First-principles data

amorphous form of InGaZnO₄, O atom (neighbours Ga at 1.88 Å (which has 4 O), Zn at 1.94 Å (4 O), In at 2.09 Å (4 O), Zn at 2.44 Å (5 O); 3.27 Å from the defect) at interstitial H (charge -1; as H on metal; nearest metals In at 1.8 Å, In at 2.0 Å, Ga at 2.7 Å, Zn at 2.7 Å and Zn at 3.0 Å); HSE06 on r2SCAN geometries (remark: such values missed their lab check; a learned potential made the glass; usually not the lowest form at this charge; includes a lasting rearrangement of the glass); electric quadrupole coupling constant C_Q of the O-17 nucleus 4.88 MHz; quadrupolar asymmetry parameter ηQ 0.14